{"formula": "NH2/NH-terminated a-Si3N4 (4.3 NH2 nm⁻², 4.3 NH nm⁻²)", "case": "etch step (*N)Si(OH)3 + H2O(g) → *NH + Si(OH)4(g) (H2O breaking the last Si-N back bond; once the site has reacted with 2 H2O), initial d(Si-O) = 1.62, 1.64, 1.64 Å and d(Si-N) = 1.75 Å at the reacting Si, 1.75 Å bond broken, cell area 1.16 nm²", "xc": "r²SCAN+rVV10", "remark": "one patch of a glass that a learned potential made; one site of one small amorphous model; the surface is metastable, as it has a lower form", "zero-point correction to the activation barrier (from the adsorbed state) [eV]": -0.09, "zero-point correction to the transition-state energy (relative to the separated reactants) [eV]": 0.01, "zero-point correction to the adsorption energy before reaction [eV]": 0.09}
{"formula": "AlF3 (amorphous)", "case": "ligand transfer F* + SiCl4 → Cl* + SiFCl3, which hands Cl to a top Al atom (originally bonded to 5 F), in-plane supercell area: 1.39 nm2", "xc": "r²SCAN+rVV10", "remark": "one site of one small amorphous model", "zero-point correction to the activation barrier (from the adsorbed state) [eV]": -0.01, "zero-point correction to the transition-state energy (relative to the separated reactants) [eV]": 0.01, "zero-point correction to the adsorption energy before reaction [eV]": 0.02, "zero-point correction to the reaction energy (from the separated reactants to the separated products) [eV]": 0.00}
{"formula": "(0001)-oriented α-quartz (SiO2) with 9.7 × 10¹⁴ geminal surface hydroxyls per cm²", "case": "etch step (*O)2SiF2 + CH3F(g) → (*O)SiF3 + *OCH3 (CH3F breaking the Si-O back bond), lateral cell size: 1.44 nm²", "xc": "r²SCAN+rVV10", "zero-point correction to the activation barrier (from the adsorbed state) [eV]": -0.05, "zero-point correction to the transition-state energy (relative to the separated reactants) [eV]": -0.01, "zero-point correction to the adsorption energy before reaction [eV]": 0.03, "zero-point correction to the reaction energy (from the separated reactants to the product) [eV]": 0.09}
{"formula": "clean Si(001)-2×1", "case": "reaction SiH3Cl(g) → SiH2Cl* + H* (dissociative adsorption) at facing atoms of two dimer rows (bare Si and bare Si), 2.36 nm² cell", "xc": "r²SCAN+rVV10", "zero-point correction to the activation barrier (from the adsorbed state) [eV]": -0.02, "zero-point correction to the transition-state energy (relative to the separated reactants) [eV]": 0.00, "zero-point correction to the adsorption energy before reaction [eV]": 0.02, "zero-point correction to the reaction energy (from the separated reactants to the product) [eV]": 0.03}
{"formula": "Si0.75Ge0.25(001)-(2×1) with H background coverage around the reaction site, fully strained to Si (−1.0%)", "case": "reaction SiH2Cl2(g) → SiH2Cl* + Cl* (dissociative adsorption; SiH2Cl goes to the Ge atom and Cl to the Si atom) at the two atoms of one dimer (bare Si and bare Ge), 2.36 nm² simulation cell", "xc": "r²SCAN+rVV10", "remark": "one random arrangement of the alloy", "zero-point correction to the activation barrier (from the adsorbed state) [eV]": -0.01, "zero-point correction to the transition-state energy (relative to the separated reactants) [eV]": 0.00, "zero-point correction to the adsorption energy before reaction [eV]": 0.01, "zero-point correction to the reaction energy (from the separated reactants to the product) [eV]": 0.02}
{"formula": "bare germanium (001) wafer surface, 2×1 reconstructed", "case": "reaction SbH3(g) → SbH2* + H* (dissociative adsorption) at neighbouring atoms of two dimers in one row (bare Ge and bare Ge), 2.56 nm² simulation cell", "xc": "r²SCAN+rVV10", "zero-point correction to the activation barrier (from the adsorbed state) [eV]": -0.08, "zero-point correction to the transition-state energy (relative to the separated reactants) [eV]": -0.03, "zero-point correction to the adsorption energy before reaction [eV]": 0.05, "zero-point correction to the reaction energy (from the separated reactants to the product) [eV]": 0.06}
{"formula": "hydroxylated monoclinic ZrO2(-111), with 4.5 bridging OH per nm²", "case": "reaction (O)2Zr(C5H5)(NMe2)* + H2O → (O)2Zr(C5H5)(OH)* + HNMe2 (co-reactant's ligand exchange; following O-H* + ZrCp(NMe2)3 → O-Zr(C5H5)(NMe2)2* + HNMe2 and then O-H* + O-Zr(C5H5)(NMe2)2* → (O)2Zr(C5H5)(NMe2)* + HNMe2; the grafted Zr is bonded to three O of the surface), 1.33 nm² cell", "xc": "r²SCAN+rVV10", "zero-point correction to the activation barrier (from the adsorbed state) [eV]": -0.02, "zero-point correction to the transition-state energy (relative to the separated reactants) [eV]": 0.07, "zero-point correction to the adsorption energy before reaction [eV]": 0.09, "zero-point correction to the reaction energy (from the separated reactants to the separated products) [eV]": 0.04}
{"formula": "GaN (0001) growth surface, 2×2, with N adatoms and H surface coverage", "case": "reaction B(C2H5)3(g) + H* → B(C2H5)2* + C2H6(g) (exchange with a surface group; the molecule's C atom bonds to the surface group's H atom, and the rest of the molecule stays on the surface) at a surface N adatom, 1.05 nm² simulation cell", "xc": "r²SCAN+rVV10", "zero-point correction to the activation barrier (from an intermediate) [eV]": -0.17, "zero-point correction to the transition-state energy (relative to the separated reactants) [eV]": -0.03, "zero-point correction to the adsorption energy before reaction [eV]": 0.03, "zero-point correction to the reaction energy (from the separated reactants to the separated products) [eV]": -0.04}
{"formula": "otherwise hydrogen-terminated Si(001) 2x1 surface", "case": "reaction Si2H6(g) → SiH3* + SiH3* (dissociative adsorption; SiH3 goes to the Ge atom and SiH3 to the Si atom) at neighbouring atoms of two dimers in one row (bare Si and bare Ge), 2.36 nm² simulation cell", "xc": "r²SCAN+rVV10", "zero-point correction to the activation barrier (from the adsorbed state) [eV]": 0.01, "zero-point correction to the transition-state energy (relative to the separated reactants) [eV]": 0.02, "zero-point correction to the adsorption energy before reaction [eV]": 0.01, "zero-point correction to the reaction energy (from the separated reactants to the product) [eV]": 0.05}
{"formula": "clean Mo(110)", "case": "etch step CH3Cl(g) → CH3 (on 3 Mo) + Cl (on 3 Mo) (CH3Cl breaking its C-Cl bond), in-plane supercell area: 1.12 nm2", "xc": "r²SCAN+rVV10", "remark": "its electronic state is in doubt", "zero-point correction to the activation barrier (from the adsorbed state) [eV]": -0.08, "zero-point correction to the transition-state energy (relative to the separated reactants) [eV]": -0.07}
{"formula": "clean Ir(111)", "case": "reaction NMe2* + H* → HNMe2 (ligand's removal by adsorbed hydrogen; following HNMe2 → NMe2* + H*), 1.02 nm² simulation cell", "xc": "r²SCAN+rVV10", "zero-point correction to the activation barrier [eV]": -0.03, "zero-point correction to the reaction energy (to the separated products) [eV]": 0.15}
{"formula": "H-passivated 4H-SiC(000-1)", "case": "reaction NH3(g) + H* → NH2* + H2(g) (exchange with a surface group; the two bonds swap partners) at a surface C atom, 0.98 nm² simulation cell", "xc": "r²SCAN+rVV10", "zero-point correction to the activation barrier (from the adsorbed state) [eV]": -0.35, "zero-point correction to the transition-state energy (relative to the separated reactants) [eV]": -0.31, "zero-point correction to the adsorption energy before reaction [eV]": 0.03, "zero-point correction to the reaction energy (from the separated reactants to the separated products) [eV]": -0.20}